First-principles data

Formula  Functional  Remark  E_v(film) - E_v(substrate) [eV]  E_c(film) - E_c(substrate) [eV]
KNO3(11-20) [R3m] on BaSe(100) [Fm-3m]  r2SCAN+rVV10 with HSE06 band edges  -  -3.12  -0.732
Y3Al5O12(110) [Ia-3d] on BaPbO3(121) [Imma], coincidence cell 2  r2SCAN+rVV10 with HSE06 band edges  -  -0.562  5.17
I4/mmm Ba3In2O6(001) on P63/mmc LaSeF(10-10)  r2SCAN+rVV10 with HSE06 band edges  -  -0.636  -0.968
HfSe3(001) [P2_1/m] on SiSe2(110) [Ibam]  r2SCAN+rVV10 with HSE06 band edges  -  0.533  -1.30
ScAlN2(100) [Pmc2_1] [wurtzite (11-20)] on OsP2(001) [Pnnm]  r2SCAN+rVV10 with HSE06 band edges  -  -1.61  1.22
WSe2(0001) [P6_3/mmc] on K3As(0001) [P6_3/mmc]  r2SCAN+rVV10 with HSE06 band edges  -  -0.883  -0.197
Cu2ZnGeSe4(001) [I-42m] on SiO2(001) [I-42d]  r2SCAN+rVV10 with HSE06 band edges  -  3.84  -3.19
RbHoO2(10-14) [R-3m] on Nb2O5(111) [C2/c]  r2SCAN+rVV10 with HSE06 band edges  4f levels left out  2.06  3.02